compound  system  method  remark  log10(net TOF / s⁻¹) at 150 °C, without competing reactions  log10(net TOF / s⁻¹) at 250 °C, without competing reactions  log10(net TOF / s⁻¹) at 350 °C, without competing reactions
a-SiO₂ (4.1 OH/nm²)  reaction O-[C4H12NSi]* + Hf(MeCp)2Me(OMe) → O-Hf(MeCp)2(OMe)* + [C4H12NSi]Me (Hf(MeCp)2Me(OMe) = methoxo(methyl)bis(methylcyclopentadienyl)hafnium) at a full inhibitor layer of bis(dimethylamino)dimethylsilane (bound by SiMe2(NMe2)2 + H* → SiC4H12N* + C2H7N; 2.1 per nm²), less one molecule per cell,, surface cell area 1.45 nm², p = 10 Pa  transition-state theory on HSE06-D3(BJ)//r²SCAN+rVV10  not checked against measurements; a higher saddle may lie on the way; from a constrained structure, not a true saddle; one patch of a glass that a learned potential made; the reference layer relaxed to a lower form; the slab has a lower form; with estimated vibrations  -29.6  -24.7  -21.3